DFT results

When Sr2Hf2ZrO8 in C2/m is calculated with MACE-MPA-0 (machine-learned potential), the formation energy per atom is -3.50 eV atom⁻¹.
We ran EV93 on Rb2VF4 in I4/mmm (-1% biaxial strain in the (001) plane) and found that its calculated energy band gap is 1.77 eV.
When ordered Mg0.25Cd0.75S in R3m is calculated with PET-OMAD-S (machine-learned potential) (remark: without LO-TO splitting), the highest-frequency Γ mode without LO–TO splitting is 361 cm^-1.
When Na2In2OSe3 in C2 is calculated with DFT-PBEsol, the calculated direct band gap is 1.206 eV.
We ran hybrid DFT (HSE06) on Sc2AlN3 in I4/mmm (+2.25% uniaxial strain along [001], other dimensions held) and found that its calculated direct band gap is 1.548 eV, its strain energy per atom is 5.928 meV/atom and its axial stress under uniaxial loading (tensile positive) is 7.945 GPa.
We ran DFT-PBEsol on PtNi4 in I4/m (-4.5% uniaxial strain along [110], other dimensions held) and found that its lowest zone-centre optic mode frequency (negative when imaginary) is 168.8 cm^-1.
When TiIrCoAl in F-43m (at 16 GPa) is calculated with PBEsol+DMFT, the maximum dynamically screened moment of a d shell in the paramagnetic state is 0.613 μ_B, the largest equal-time local magnetic moment of any d shell is 1.547 μ_B and the quasiparticle mass enhancement is 1.968.
We ran evGW0@PBEsol on BaTiO3 in R-3 and found that its calculated energy band gap is 5.97 eV. Measurements on BaTiO3 (perovskite, P4mm) find a band gap of 3.22 eV.
We ran hybrid DFT (HSE06) on InBi in P4/nmm (+1.6% biaxial strain in the (001) plane) and found that its mean Fermi speed is 7.237 10⁵ m/s and its half-trace of the in-plane stress tensor (compression negative) is 0.995 GPa.
We ran r2SCAN+D3(BJ) on Ti2SnAsTe2 in P-4m2 and found that its electronic DOS in a window of about ±0.4 eV centered on the Fermi energy is 0.581 states/eV per atom and its ω_max(Γ) of the simulation cell is 262.9 cm^-1.
When tetragonal SiS2 in I-42d (+1% uniaxial strain along [100], other dimensions held) is calculated with DFT-PBEsol, the lowest zone-centre optic mode frequency (negative when imaginary) is 112.0 cm^-1.
When LaSe2 in Immm (+0.75% biaxial strain in the (010) plane) is calculated with DFT (r2SCAN) (remark: without LO-TO splitting), the highest-frequency Γ mode without LO–TO splitting is 288 cm^-1.